DFT results

According to LC-ωPBE-D3(BJ)/SMD//B3LYP-D4, the aqueous cleavage of the Si-N bond of Si(OH)3-N(SiH3)2 (a cluster model of silicon nitride) by H2PO4⁻ (3 further explicit waters, etchant at 1 mol/L, associative path) (remark: this method missed its lab check; ωB97M-V's Si-N barriers are far below those from measured etch rates) has a largest free energy barrier at 25 °C measured from the reactants or any preceding minimum of 60.0 kJ/mol and a per-bond log10 TST rate (rate in s⁻¹) for 1 M etchant at T = 25 °C of 2.3.

At the PW6B95-D3(BJ)//ωB97X-D3(BJ) level, the entrance-channel complex of the gas-phase WO$_2$Cl$_2$ + CH$_3$ → WO$_2$Cl + CH$_3$Cl abstraction (doublet state) (remark: not checked against measurements; strong spin-orbit coupling is left out) shows a H(298 K) − ΣH(free reactants, 298 K) of -8.1 kJ/mol.